First-principles data

## In2 S1 Se2 Te1 (space group Cm), 1:1 superlattice
PET-MAD-S 1.6 (machine-learned potential) results
bulk modulus B$_0$: 23 GPa

## Mo3 Si2 V3 (space group R32), 1:1 superlattice
r²SCAN+SOC results
E$_f$: -0.52 eV atom⁻¹

## potassium sodium niobate (space group Pmma), 2:2 superlattice
DFT-PBEsol results
theoretical VBM–CBM gap: 1.57 eV

## Cd1 Ge2 Mg1 P4 (space group R3m), 1:1 superlattice
DFT-r2SCAN results
density of states N(E) averaged over approximately E$_F$ ± 0.4 eV: 0.176 states/eV per atom

## Ag4 Au2 In1 Sn1 (space group P3m1), 2:2 superlattice
DFT-r2SCAN results
calculated density: 11.45 g/cm^3
mean bond length at the Sn site for 12-fold coordination: 3.082 Å

## Cu1 Mn1 Na1 Se1 Te1 (space group P3m1), 2:2 superlattice
DFT-HSE06 results
theoretical VBM–CBM gap: 0.95 eV

## SrCu2O2 (space group I41/amd)
RPA@r²SCAN results
E$_f$: -1.59 eV atom⁻¹

## Al1 Au2 Ga4 In1 La2 (space group Pmm2), 2:2 superlattice
DFT-r2SCAN results
density of states N(E) averaged over approximately E$_F$ ± 0.4 eV: 0.278 states/eV per atom

## Zn2C (space group Fm-3m)
TM results
E$_f$: 0.65 eV atom⁻¹

## Ag1 Au1 Fr1 K1 Te2 (space group P$\bar{3}$m1), 2:2 superlattice
DFT-PBEsol results
bulk modulus B$_0$: 29 GPa

## Ir5 Ta1 (space group C2/m)
DFT-HSE06 results
atomic volume: 14.5 Å³/atom

## Cu1 Ni5 Sb2 (space group R$\bar{3}$m)
DFT-HSE06 results
density of states N(E) averaged over approximately E$_F$ ± 0.4 eV: 0.384 states/eV per atom